Compound; System; Method; Remark; ¹¹⁵In quadrupolar coupling constant C_Q [MHz]; Quadrupole asymmetry parameter η
amorphous InGaZnO4 with a low mass density of 5.24 g cm⁻³; "In atom (neighbours O at 2.10, 2.10, 2.11 and 2.15 Å; H at 1.85 Å; nearest metal Zn at 3.25 Å; 1.85 Å from the defect) at interstitial H (charge -1; as H on metal; nearest metals In at 1.9 Å, In at 2.1 Å, Ga at 3.1 Å, Zn at 3.3 Å and Zn at 3.5 Å)"; r²SCAN; "such values missed their lab check, which had only other elements; a learned potential made the glass; usually not the lowest form at this charge"; 199; 0.27